DFT results

With a dielectric-dependent hybrid+SOC, we obtain for the PbHf0.75Sn0.25O3–BiIn0.25Lu0.75O3 heterointerface grown on SrSnO3(001) (remark: this method failed a lab check: barrier for electrons) a conduction band step from PbHf0.75Sn0.25O3 to BiIn0.25Lu0.75O3 of 0.784 eV.
With r²SCAN with HSE06 band edges, we obtain for WGe2 in contact with GaP (001) (remark: this method failed a lab check: a barrier's change between two contacts on one III–V crystal; this method failed a lab check: a barrier's change between two nitrides or other such compounds on Si or Ge) an E_c − E_F at the interface of 0.88 eV and an E_F − E_v at the interface of 1.36 eV.
With r²SCAN with HSE06 band edges, we obtain for Nb3Ir in contact with c-BN (001) (remark: this method failed its lab check) an E_c − E_F at the interface of 3.44 eV and an E_F − E_v at the interface of 2.35 eV.
With r²SCAN+rVV10, we obtain for Fm-3m PbS(110) on C2/m AlWO4(20-1) a separation work of 0.45 J/m^2, a shortest interatomic distance across the interface of 2.45 angstrom and a dipole potential step across the interface of -1.27 eV.
Calculations on CaAl2 in contact with BeTe (001) with r²SCAN yield an interface energy per unit area of -0.40 J/m^2.
With r²SCAN with hybrid band edges, we obtain for an amorphous Sn0.8Si0.2O2 gate dielectric on GaN (remark: a learned potential made the glass) a valence-edge offset (barrier for holes) of 1.338 eV.
With r²SCAN+rVV10 with HSE06 band edges, we obtain for C2/c BiO2(100) on Pbcn Rh2O3(100) a valence band step from Rh2O3 to BiO2 of -1.09 eV and a conduction band step from Rh2O3 to BiO2 of -1.35 eV.
With r²SCAN+rVV10, we obtain for the hexagonal VB2 (10-12)/2H-AgAlO2 (10-10) interface a shortest interatomic distance across the interface of 1.85 angstrom and a dipole potential step across the interface of -0.56 eV.